- triclinic ZrAuCl$_{6}$ in P-1, triclinic, biaxially strained by -3% in the (010) plane: r2SCAN+D3(BJ) maximum first-shell bond length around gold 2.425 Å, (010) out-of-plane strain 2.890 %
- trigonal ZrSnPtS$_{6}$ in P3m1, trigonal: LDA (remark: doubtful: it includes the strain energy of another functional's geometry) ΔE$_{f}$ -0.91 eV per atom